We ran HSE06 hybrid DFT on SnZnSbAs [#9] and found that its complexity factor of the holes in HSE06 is 1.3, its hole mass in HSE06, in the lightest direction is 0.08 mₑ, its hole mass in HSE06, in the heaviest direction is 0.76 mₑ, its least vertical distance from the holes' band to the next, near its edge, in HSE06 is 0.09 eV, its assured complexity factor of the holes in HSE06 is 1.3 and its assured density-of-states mass of the holes in HSE06 is 0.22 mₑ.

We ran HSE06 hybrid DFT on Ba2Ge2Te5 [#33] and found that its complexity factor of the holes in HSE06 is 1.6, its hole mass in HSE06, in the lightest direction is 1.06 mₑ, its hole mass in HSE06, in the heaviest direction is 2.50 mₑ, its least vertical distance from the holes' band to the next, near its edge, in HSE06 is 0.00 eV, its assured complexity factor of the holes in HSE06 is 1.6 and its assured density-of-states mass of the holes in HSE06 is 1.86 mₑ.